DFT results

BaAuZnIn in R3m, Ge substituting for In, 1 in 8 by DFT-HSE06 -> density of states within about 0.4 eV of the Fermi level 0.544 states/eV per atom
MnSnNi₆ in Fm-3m by DFT-PBEsol -> density of states within about 0.4 eV of the Fermi level 1.012 states/eV per atom, spin polarisation near the Fermi level 4.46 %, shear modulus (Hill average) 85.54 GPa, Young's modulus (Hill average) 223.3 GPa, highest zone-centre vibration of the computed cell 309.2 cm⁻¹, largest spin moment on one atom 3.253 μB